DFT results

Task: estimate the transition-state theory on HSE06-D3(BJ)//r2SCAN+rVV10 with a ωB97M-V cluster correction result for the reaction O-Zr(C5H5)(OH)2* + H2O → O-Zr(OH)3* + CpH (co-reactant's ligand exchange; following O-H* + ZrCp(NMe2)3 → O-Zr(C5H5)(NMe2)2* + HNMe2 and then O-Zr(C5H5)(NMe2)2* + H2O → O-Zr(C5H5)(NMe2)(OH)* + HNMe2 and then O-Zr(C5H5)(NMe2)(OH)* + H2O → O-Zr(C5H5)(OH)2* + HNMe2; the grafted Zr is bonded to one O of the surface) on (101) surface of α-cristobalite SiO$_{2}$ with 4.9 Q³ silanols per nm² (1.63 nm² cell) (remark: r2SCAN+rVV10 missed its lab check on barriers; a higher saddle may lie on the way; a lower path may exist).
Answer: log10 of the rate constant (s⁻¹) for reaction from the adsorbed state at 300 °C 3.3 and log10 of the rate constant (s⁻¹) for reaction from the adsorbed state at 400 °C 4.7